compound; case; method; remark; 0 K thermochemical limit for the reaction [eV]
gas-phase ion-pair formation e⁻ + Ta(NtBu)H3 → TaH3⁻ + NtBu⁺ (rearranged) + e⁻; -; ωB97M-V//ωB97X-D3(BJ); "not checked against measurements; unsure, as CCSD(T) disagrees"; 11.66
appearance of Cl⁺ from gaseous IrCl(CO)3 under electron impact (co-products: Ir(CO)3 + 2 e⁻); -; r²SCAN-D4//ωB97X-D3(BJ); not checked against measurements; 16.94
electron-impact fragmentation of GeFI gas into the cation GeF⁺ and the atomic anion I⁻; -; B2GP-PLYP-D3(BJ)//ωB97X-D3(BJ); not checked against measurements; 7.46
gas-phase dissociative electron attachment e⁻ + Cu(acac) → Cu + acac⁻; acac: acetylacetonato; ωB97M-V//ωB97X-D3(BJ); not checked against measurements; 0.70
O⁻ production by DEA to gas-phase ZrOCl with ZrCl as the neutral fragment; -; ωB97M-V//ωB97X-D3(BJ); "not checked against measurements; unsure, as CCSD(T) disagrees; a ground state's spin is unsure"; 6.31
electron-impact fragmentation of GaCl3(AsH3) gas into the cation GaCl2(AsH3)⁺ and the atomic anion Cl⁻; -; PBE0-D3(BJ)//ωB97X-D3(BJ); not checked against measurements; 7.50
gas-phase dissociative electron attachment e⁻ + Sn(OH)(dmamp) → Sn(OH) + dmamp⁻; dmamp: 1-dimethylamino-2-methyl-2-propoxo; r²SCAN-D4//ωB97X-D3(BJ); not checked against measurements; 2.20
the gas-phase dissociative electron attachment e⁻ + SeMeBr → SeMe⁻ + Br; -; CCSD(T)//ωB97X-D3(BJ); not checked against measurements; 0.42
appearance of O⁺ from gaseous TeO(OH) under electron impact (co-products: Te(OH) + 2 e⁻); -; CCSD(T)//ωB97X-D3(BJ); not checked against measurements; 17.36
gas-phase dissociative ionization e⁻ + SiMe(NC4H8) → Si(NC4H8)⁺ + CH3 + 2 e⁻; ligand: pyrrolidino; ωB97M-V//ωB97X-D3(BJ); not checked against measurements; 9.26
the gas-phase ion-pair formation e⁻ + PO2Cl → PO2⁺ + Cl⁻ + e⁻; -; r²SCAN-D4//ωB97X-D3(BJ); not checked against measurements; 10.74
gas-phase dissociative ionization e⁻ + Mo(NtBu)H → MoH⁺ + NtBu + 2 e⁻; -; ωB97M-V//ωB97X-D3(BJ); "not checked against measurements; unsure, as CCSD(T) disagrees"; 11.46